Simulation summary

VCr7 [P4/mmm] was studied in DFT-HSE06 (remark: without LO-TO splitting), where its highest phonon wavenumber at q = 0 (without LO–TO splitting) equals 386 cm-1.